Computed values

tetragonal zirconium(III) nitride (space group #139), Hf-on-Zr substitution (Hf_Zr), -0.75% (001) epitaxial strain, dopant fraction 1/16; PBE; lattice constant a: 3.224 Å; unit cell dimension c: 4.607 Å; avg. dopant–NN distance (6 neighbors): 2.252 Å; per-atom volume change ΔV/V0: -0.111 %
cubic ordered CsBr₀.₇₅Cl₀.₂₅ (space group #229); HSE06@PBE; calculated bandgap energy: 5.87 eV
monoclinic Sc₂AlN₃ (space group #12); PBE; hole effective mass (harmonic mean over directions): 0.425 m_0; G_Hill: 145.7 GPa; modulus of elasticity (Hill average): 354.8 GPa; max. Γ phonon freq. (computed cell): 668.0 cm⁻¹
HfTi2N3 (space group P-3m1); MACE-MPA-0 (machine-learned potential); bulk elastic modulus: 255 GPa
monoclinic ordered InSe₀.₇₅S₀.₂₅ (space group #8), 2D form, 1 layer thick; r²SCAN+D3(BJ); mean NN distance: 2.600 Å; height difference Δz between the highest and lowest atoms: 5.378 Å; lattice constant a: 3.978 Å; unit-cell edge length b: 6.885 Å
monoclinic ZrTiAs₂Br₂ (space group #10), 2D form, thickness of 2 layers; LDA; WF: 5.12 eV
triclinic ordered Ga₁.₅In₀.₅O₃ (space group #1); PBEsol; average volume per atom: 11.6 Å3/atom
hexagonal ScAuGe (space group #186); r2SCAN (remark: doubtful); density of electronic states g(E) within roughly 0.4 eV on either side of the Fermi level: 0.186 states/eV per atom